Computed values

When a neutral Mo vacancy defect (Vac_{Mo}) (site 2 of 2) in MoS3SeW in Imm2 (calculated in a cell of 24 atoms) is calculated with r2SCAN+D3(BJ)-ATM (remark: doubtful: the moment doesn't fit the electron count, so bands are partly filled on this k-mesh), the net spin moment of the cell is 2.718 μB and the largest spin moment on one atom is 0.254 μB.
We ran MGGAC on Co at the Li position (Co_{Li}) in CaGaLiN2 in P21/c (12.5% Co-doped) and found that its net spin moment of the cell is 1.998 μB and its largest spin moment on one atom is 1.886 μB.
When Ir at the In position (Ir_{In}) (site 2 of 2) in γ-InSe in R3m (1 out of 14) is calculated with TASK, the net spin moment of the cell is 2 μB and the largest spin moment on one atom is 1.197 μB.
When a neutral O vacancy (site 2 of 4) in FeAsO4 in P-1 (36-atom cell) is calculated with r2SCAN, the net spin moment of the cell is 0.000 μB and the largest spin moment on one atom is 3.954 μB.
When Se at the Cl position (Se_{Cl}) (site 1 of 2) in Cl6MnNa2Pb in R3 (1 out of 24) is calculated with PBEsol, the net spin moment of the cell is 19 μB and the largest spin moment on one atom is 4.413 μB.
We ran OFR2 on W at the Ti position (W_{Ti}) (site 1 of 3) in Co3Ti5 in P4/mmm (1 out of 20) (remark: doubtful) and found that its net spin moment of the cell is 8.336 μB.
When Mo substituting for Nb in ZrNb3O6 in R-3 (1 in 12) is calculated with PBEsol, the net spin moment of the cell is 1 μB and the largest spin moment on one atom is 0.409 μB.
We ran r2SCAN+rVV10 on Ru substituting for Bi (site 2 of 2) in SrBi2O4 in C2/m (1 in 8) and found that its net spin moment of the cell is 1 μB and its largest spin moment on one atom is 0.585 μB.
We ran optB88-vdW on Sb at the Se position (Sb_{Se}) in CdMg3Se4 in P-43m (1 out of 16) and found that its net spin moment of the cell is 0.998 μB and its largest spin moment on one atom is 0.222 μB.
When N at the O position (N_{O}) (2-fold site) in B2BaFe2O7 in R32 (1 out of 28) is calculated with mBEEF (remark: not the ground state), the net spin moment of the cell is 39 μB and the largest spin moment on one atom is 4.100 μB.
When S at the I position (S_{I}) in I2O2Sr2Zn in C2/m (1 out of 12) is calculated with r2SCAN, the net spin moment of the cell is 1 μB and the largest spin moment on one atom is 0.516 μB.
When a neutral Ti vacancy defect (Vac_{Ti}) (15-fold site) in FeSb5Ti10 in C2 (calculated in a cell of 32 atoms) is calculated with PBEsol (remark: doubtful), the net spin moment of the cell is 0.000 μB.
When Cr substituting for Ga in Ga2Se2Te in I41md (1 in 16) is calculated with MS-PBEl, the net spin moment of the cell is 3 μB and the largest spin moment on one atom is 3.109 μB.
We ran LDA on Bi at the Mn position (Bi_{Mn}) in MnO in R-3m (-3.6% (0001) epitaxial strain, dopant fraction 1/14) (remark: doubtful: the moment doesn't fit the electron count, so bands are partly filled on this k-mesh) and found that its net spin moment of the cell is 4.541 μB and its largest spin moment on one atom is 4.483 μB.
We ran HSE06 on a neutral Sc vacancy (site 2 of 2) in Y2Sc4InN7 in R-3m (42-atom cell) (remark: doubtful) and found that its net spin moment of the cell is 1 μB.
When Cd substituting for Al in MnFe2Al in I4/mmm (1 in 8) is calculated with PBEsol (remark: doubtful: the moment doesn't fit the electron count, so bands are partly filled on this k-mesh), the net spin moment of the cell is 0.702 μB and the largest spin moment on one atom is 2.232 μB.
We ran PBEsol on Ta at the Hf position (Ta_{Hf}) in C6HfSi2Ti3 in P3m1 (1 out of 4) and found that its net spin moment of the cell is 0.972 μB and its largest spin moment on one atom is 0.047 μB.
When a neutral Al vacancy defect (Vac_{Al}) (4-fold site) in Al2Ga5N5P2 in P1 (calculated in a cell of 28 atoms) is calculated with r2SCAN+D3(BJ) (remark: doubtful: the moment doesn't fit the electron count, so bands are partly filled on this k-mesh), the net spin moment of the cell is 0.500 μB and the largest spin moment on one atom is 0.162 μB.
When a neutral O interstitial defect (O_{i}) in CrKS2 in R3m (calculated in a cell of 28 atoms) is calculated with r2SCAN, the net spin moment of the cell is 21 μB and the largest spin moment on one atom is 2.965 μB.
When a neutral Ni vacancy defect (Vac_{Ni}) in LaNiS3Sc in P21/m (calculated in a cell of 24 atoms) is calculated with r2SCAN (remark: doubtful), the net spin moment of the cell is 0.360 μB and the largest spin moment on one atom is 0.148 μB.
When Mn at the Ga position (Mn_{Ga}) in hexagonal GaO3Y in P63cm (1 out of 6) is calculated with optPBE-vdW, the net spin moment of the cell is 3.997 μB and the largest spin moment on one atom is 3.573 μB.
We ran rVV10 on Ga at the Ti position (Ga_{Ti}) in S3Ti in P21/m (1 out of 8) (remark: doubtful) and found that its net spin moment of the cell is 0.340 μB and its largest spin moment on one atom is 0.042 μB.
We ran r2SCAN on N at the O position (N_{O}) (site 3 of 7) in GeO10Si4 in Cm (1 out of 20) and found that its net spin moment of the cell is 1 μB and its largest spin moment on one atom is 0.615 μB.
When a neutral native C interstitial (C_{i}) in CGe2Sn in P-6m2 (calculated in a cell of 32 atoms) is calculated with LDA (remark: doubtful: the moment doesn't fit the electron count, so bands are partly filled on this k-mesh), the net spin moment of the cell is 0.587 μB and the largest spin moment on one atom is 0.247 μB.